A film with its surfaces parallel to the (101̄0) planes of BaCu₂Al (thickness ≈ 7 Å, indices referred to the ordered cell, Au substituted for the outermost Cu) was studied in HSE06, where its work function equals 3.23 eV.